First-principles data

In experiments on Al (Fm-3m), the bulk modulus is 70 GPa (typical value).
Q: What does PET-OMat-S (machine-learned potential) give for Al in Fm-3m, #225?
A: The compression modulus is 76 GPa.

Q: What does PBEsol give for Mo2CSi in Pmm2, #25?
A: The E_f is -0.07 eV/atom.

As measured, ZnO (phase not stated) at ambient pressure has an electron mass of 0.24 m_e (single crystal, bare mass, magnetic field perpendicular to c, cyclotron resonance).
Task: estimate the PBEsol result for ZnO in F-43m, #216 (at 12 GPa).
Answer: me* 0.14 m_0

Q: What does PBEsol give for ZrTiSi in R3m, #160?
A: The compression modulus is 106 GPa.